Relaxed structures from a DFT study of the reaction Ti(N(CH3)2)2Cl2* → Ti(CH3NCH2)(N(CH3)2)Cl2* + H* on Al-terminated Al3Ti(110) precovered with 17.1 H per nm²

They can include metastable forms and reference structures, such as a clean host or a free molecule. Learned potentials proposed many of the starting structures, and made any amorphous part.

A slab (Al66H24Ti18), relaxed in rev-vdW-DF2 with the first 48 atoms held:
108
Lattice="10.842 0 0 -2.7105 12.9145 0 0 0 27.5" pbc="T T F"
Al 1.355 2.152 6
Al 4.066 2.152 6
Al 6.776 2.152 6
Al 9.487 2.152 6
Al -1.355 6.457 6
Al 1.355 6.457 6
Al 4.066 6.457 6
Al 6.776 6.457 6
Al -1.355 10.762 6
Al 1.355 10.762 6
Al 4.066 10.762 6
Al 6.776 10.762 6
Al 0 0 7.355
Ti 2.711 0 7.355
Al 5.421 0 7.355
Ti 8.132 0 7.355
Ti 0 4.305 7.355
Al 2.71 4.305 7.355
Ti 5.421 4.305 7.355
Al 8.132 4.305 7.355
Al 0 8.61 7.355
Ti 2.711 8.61 7.355
Al 5.421 8.61 7.355
Ti 8.131 8.61 7.355
Al 1.355 2.152 8.71
Al 4.066 2.152 8.71
Al 6.776 2.152 8.71
Al 9.487 2.152 8.71
Al -1.355 6.457 8.71
Al 1.355 6.457 8.71
Al 4.066 6.457 8.71
Al 6.776 6.457 8.71
Al -1.355 10.762 8.71
Al 1.355 10.762 8.71
Al 4.066 10.762 8.71
Al 6.776 10.762 8.71
Ti 0 0 10.066
Al 2.711 0 10.066
Ti 5.421 0 10.066
Al 8.132 0 10.066
Al 0 4.305 10.066
Ti 2.71 4.305 10.066
Al 5.421 4.305 10.066
Ti 8.132 4.305 10.066
Ti 0 8.61 10.066
Al 2.711 8.61 10.066
Ti 5.421 8.61 10.066
Al 8.131 8.61 10.066
Al 1.331 2.138 11.379
Al 4.039 2.148 11.41
Al 6.731 2.147 11.387
Al 9.46 2.147 11.416
Al -1.353 6.47 11.448
Al 4.084 6.469 11.432
Al -1.409 10.799 11.435
Al 4.01 10.795 11.44
Al 1.367 6.418 11.455
Al 6.787 6.41 11.453
Al 1.305 10.751 11.465
Al 6.734 10.765 11.472
Al 2.664 4.173 12.649
Al 8.097 4.155 12.705
Al -0.09 8.695 12.682
Al 5.342 8.698 12.69
Al 2.63 12.898 12.68
Ti 8.076 0.003 12.83
Al 10.777 0.021 12.763
Ti 5.371 4.284 12.796
Ti -0.042 12.913 12.807
Ti -0.031 4.275 12.877
Ti 2.662 8.587 12.906
Ti 8.08 8.591 12.91
H 6.609 0.545 13.846
H 3.909 4.604 13.94
H 6.563 7.986 13.872
H 1.153 8.094 13.926
H 1.325 0.568 13.998
H 9.387 4.727 13.999
Al 4.038 2.032 14.145
Al 9.412 2.087 14.099
Al -1.336 10.751 14.144
Al 1.328 2.345 14.173
Al 6.725 2.353 14.206
Al 6.551 6.117 14.238
Al 1.168 6.249 14.213
Al 3.895 6.503 14.16
Al 9.302 6.549 14.185
Al 4.075 10.735 14.174
Al 6.762 10.947 14.232
Al 1.334 11.023 14.235
H 2.469 9.602 14.37
H 7.889 9.558 14.395
H 3.243 8.061 14.538
H 5.38 12.209 14.49
H 0.154 12.401 14.539
H 5.876 4.36 14.552
H 0.585 4.601 14.558
H 8.605 8.072 14.564
H 2.542 5.936 15.24
H 0.079 10.23 15.203
H 5.506 10.175 15.213
H 2.845 11.497 15.206
H 8.264 11.461 15.207
H 5.395 1.776 15.308
H 2.705 2.574 15.286
H 7.92 5.931 15.271
H 5.231 6.728 15.305
H -0.186 6.798 15.282
